Simulation summary

We ran WC on MoTiN₂ (P-3m1) (remark: doubtful) and found that its mean Fermi velocity is 3.506 10⁵ m/s. When ZrN (zirconium nitride) (P6₃/mmc) is calculated with optB88-vdW (remark: doubtful), the mean Fermi velocity is 4.615 10⁵ m/s. We ran WC on L10 CuAu (P4/mmm) (remark: doubtful) and found that its mean Fermi velocity is 9.470 10⁵ m/s. When B2 AlIr is calculated with optB88-vdW, the mean Fermi velocity is 3.733 10⁵ m/s. We ran r²SCAN+rVV10 on AlGaNAs (R3m) (remark: doubtful) and found that its mean Fermi velocity is 8.989 10⁵ m/s. When Eu2STe (P4/mmm) is calculated with r²SCAN, the mean Fermi velocity is 1.385 10⁵ m/s and the largest spin moment on one atom is 6.864 μB. When InSbPAs (Pmm2) (+1.5% biaxial strain in the (010) plane) is calculated with revTPSS (remark: doubtful), the mean Fermi velocity is 6.306 10⁵ m/s. When MoHfN₂ (P-3m1) is calculated with SCAN (remark: doubtful), the mean Fermi velocity is 3.642 10⁵ m/s.